First-principles data

| Crystal | Symmetry | System | lab value | Functional | Remark | Result |
|---|---|---|---|---|---|---|
| KI | Pm-3m | +2.4% biaxial strain in the (110) plane, other dimensions held | unstrained KI (B1 (NaCl-type), Fm-3m): band gap 6.2 eV | rSCAN | - | calculated minimum direct band gap 4.209 eV |
| hexagonal PtNiSi | P63/mmc, No. 194 | - | - | SevenNet-l3i5 (machine-learned potential) | without LO-TO splitting | highest Γ-point phonon frequency 383 cm^-1 |
| CdZn3SSe3 | R3m | - | - | PET-OMAD-S+D3(BJ) (machine-learned potential) | - | average volume per atom 22 Å³ per atom |
| ilmenite NaNbO3 | - | - | - | r2SCAN meta-GGA | - | C33 102.4 GPa; C44 31.09 GPa; VRH Poisson's ratio 0.286; aggregate compressional wave velocity VP 5.844 km/s; vt (polycrystal) 3.199 km/s; Debye temperature ΘD from the average sound velocity 454.0 K |